HfV₂MoO₆ (space group R3, No. 146) was studied in DFT (PBEsol) (remark: doubtful), where its E_f equals -2.35 eV/atom. Within WC, Y₂AlAg (space group Fm3̄m, No. 225) is found to have an E_f of -0.39 eV/atom. Sr₂HgI₄ (space group R3̄m, No. 166) was studied in r²SCAN+rVV10, where its E_f equals -1.83 eV/atom. Within DFT (LDA), Al₄SnSiTe₂ (space group I4̄, No. 82) is found to have an E_f of -0.10 eV/atom. MgRuAs (space group P6̄2m, No. 189) was studied in TM, where its E_f equals -0.41 eV/atom. Within optB88-vdW, Ta₂NbSi₂ (space group P4/mbm, No. 127) is found to have an E_f of -0.48 eV/atom. SrH2PbO2BrCl (space group Cm) was studied in LAK (remark: doubtful: it includes the strain energy of another functional's geometry), where its E_f equals -1.87 eV/atom. Within hybrid DFT (HSE06), Ga₃Al₂N₄P (space group Cm, No. 8) is found to have an E_f of -0.75 eV/atom.